First-principles data

compound & system & functional & remark & Gibbs free energy rise ΔG (25 °C, between the two barrier-defining points of ωB97M-V) [kJ mol⁻¹] \\
\hline
aqueous-phase rupture of the Sn–N linkage in Sn(OH)$_3$-NHSn(OH)$_3$, a molecular model of surface-oxidised tin nitride, by water alone & hydrolysis in pure H₂O, 3 explicit waters in addition to the reactants & B3LYP-D4/C-PCM & this method missed its lab check; the metal has fewer neighbors than in many solids, so may react far more easily than its film; the metal may hold too few waters; ωB97M-V's barriers on metals are below measured ones; forms with a further bridge, which can be much lower, were left out & 62.9 \\
breaking of the Ta-O bond in a cluster model of Ta$_2$O$_5$, TaO(OH)$_2$-OTaO(OH)$_2$, on reaction with HF in the aqueous phase & with 6 extra explicit water molecules and 1 M etchant, route where the new group first attaches to the metal & B3LYP-D4/C-PCM & this method missed its lab check; the metal has fewer neighbors than in many solids, so may react far more easily than its film; the metal may hold too few waters; ωB97M-V's barriers on metals are below measured ones; forms with a further bridge, which can be much lower, were left out & 54.4 \\
NH$_2$O⁻ attack in aqueous solution that breaks the Si–Si bond of SiF-Si at a (111)-type corner of a ten-atom silicon cage passivated with hydrogen & 3 additional explicit H₂O, etchant at 1 mol L⁻¹, associative reaction path & B3LYP-D4/C-PCM & this method missed its lab check & 50.4 \\
HF$_2$⁻/NH$_4$⁺ etching of the Si-H bond of SiF$_3$-H in water & 3 additional explicit water molecules, 1 M preassociated etchant, associative pathway & B3LYP-D4/C-PCM & this method missed its lab check; rough, as its top isn't a saddle & 30.9 \\
HF-induced Si-Br cleavage in Si(SiH$_3$)$_3$-Br (halogen-etched Si cluster model, aqueous) & cluster-continuum, 1 added explicit waters, etchant at 1 M, addition–elimination via an adduct & B3LYP-D4/C-PCM & this method missed its lab check & 48.7 \\
Si-N bond breaking by H2O (NH$_3$-assisted, aqueous, Si3N4 cluster model Si(NH$_2$)F$_2$-NHSiH$_3$) & 3 additional explicit H₂O, etchant at 1 mol L⁻¹, associative reaction path & B3LYP-D4/C-PCM & this method missed its lab check; ωB97M-V's Si-N barriers are far below those from measured etch rates & 43.2 \\
water attack on cluster-modeled SiCN (SiF$_3$-N(CH$_3$)SiH$_3$) with Si-N bond rupture in aqueous solution & associative mechanism, in pure water, 3 extra water molecules treated explicitly & B3LYP-D4/C-PCM & this method missed its lab check; ωB97M-V's Si-N barriers are far below those from measured etch rates & 43.9 \\
the aqueous cleavage of the Si-C bond of SiF3-CH2OH (a cluster model of a low-k film, as made or after a plasma) by acid hydrolysis with H3O⁺ & 3 further explicit waters, etchant at 1 mol/L, associative path & B3LYP-D4/C-PCM & this method missed its lab check; probably too high, as the hydronium must stay beside the bond & 176.2 \\